Simulation summary

Task: estimate the r2SCAN+rVV10//rev-vdW-DF2 result for atomic H on acac-precovered Mo(321) (2.4 acac/nm²) (1.67 nm² cell, acac: acetylacetonate) (remark: the same calculation in rev-vdW-DF2 missed its lab check on clean surfaces; the clean surface's cell may differ in width).
Answer: change in adsorption energy from the clean surface (positive if weaker) -0.01 eV